| Compound | Functional | Remark | Distance to the nearest Si atom (at its lowest site) [Å] | Height above the clean surface's outermost atom (at its lowest site) [Å] | Bader charge (at its lowest site) [e] | Magnitude of its Hirshfeld spin moment (at its lowest site) [μB] |
|---|---|---|---|---|---|---|
| a single H adatom on bare NiSi(010), in the setting Pnma, whose b is the shortest axis | r2SCAN+rVV10 | probably depends on the cell's size; the thin slab distorts; the surface is metastable, as it has a lower form | 1.50 | 1.47 | -0.67 | 0.00 |